compound	symmetry	case	theory	remark	result
hydroxylated rutile SnO₂(110) with 4.7 terminal OH and 4.7 μ-OH per nm²	-	reaction OH* + AcOH → OAc* + H2O (surface group's replacement), 1.29 nm² cell	RPBE//r²SCAN+rVV10	not checked against measurements; sensitive to the slab's thickness	barrier height referenced to the adsorbed state 1.40 eV; E_TS relative to separated reactants 1.30 eV; reverse barrier from the adsorbed products 0.91 eV
aqueous-phase scission of the silicon–oxygen bond in Si(OH)F₂-OSiH₃ (a molecular model for SiO₂) by H₃PO₄	-	no further explicit waters, etchant at 1 mol/L, associative path	B3LYP-D4/C-PCM	this method missed its lab check	G(top) − G(bottom) at 25 °C for the two points that set the ωB97M-V barrier 55.8 kJ/mol
clean Au(111) single-crystal surface	-	ordered monolayer of the amine C6H7N (R-NH2 → RNH2*, R = phenyl), 3.43 molecules per nm², 1 per cell	rev-vdW-DF2	this kind of calculation missed its lab check; such tilts were far too large; without the herringbone reconstruction	chain tilt θ_t away from the perpendicular to the surface 54 °
amorphous In-Ga-Zn-O (In:Ga:Zn = 2:1:1)	-	O atom (bonded to 2 In, 1 Ga and 1 Zn; 2.78 Å from the defect) at an O vacancy with one H 3.7 Å away (charge -1; as H on metal; the missing O was bonded to 1 In, 1 Ga and 1 Zn; the metals nearest to the vacant site are In at 2.2 Å, In at 2.6 Å, Ga at 3.3 Å, Zn at 3.6 Å and Ga at 3.8 Å)	LAK on r²SCAN geometries	such values missed their lab check; a learned potential made the glass; it may ionize in a larger cell; metals trap two of the electrons, and in HSE06 such forms are almost never as stable as charge +1; includes a lasting rearrangement of the glass	NQCC C_Q for ¹⁷O 3.26 MHz
(CH3)2NNH2 adsorbed on Rh(111) precovered with 9.9 CO per nm²	-	1.01 nm² cell	RPBE//rev-vdW-DF2	the same calculation in rev-vdW-DF2 missed its lab check on clean surfaces	E_ads (negative if bound) 0.71 eV; coverage-induced change in adsorption energy from the clean surface (positive if weaker) 1.07 eV
fluorine-passivated β-Ga₂O₃(010) with 11.6 fluorine atoms per nm²	-	ligand transfer F* + SiF3Cl → Cl* + SiF4, which hands Cl to a top Ga atom (originally bonded to 3 F and 2 O), 1.37 nm² cell	HSE06-D3(BJ)//r²SCAN+rVV10	not checked against measurements; the surface is metastable, as it has a lower form	ΔE_min of the bound states found relative to the separated reactants -1.54 eV
Al_Ga near the Al₂O₃/GaN(0001) interface	-	0.8 Å into the GaN from interface 1, the Ga face, (0001), of GaN against Al2O3, at a site bonded to 3 N + 1 O, Fermi level at the VBM of GaN, against fcc Al and α-Ga	r²SCAN	one site in one model; not checked against measurements	formation energy for a defect charge of 0 -2.04 eV
tantalum metal	Im-3m	interstitial phosphorus (Pᵢ) diffusion, under 1 bar of P2, as if the solution stayed dilute and no compound formed	RPBE + harmonic transition-state theory on rescaled r²SCAN geometries and vibrations	not checked against measurements	common logarithm of the permeability coefficient in atoms per metre per second at 400 °C 13.3; common logarithm of the permeability coefficient in atoms per metre per second at 800 °C 15.1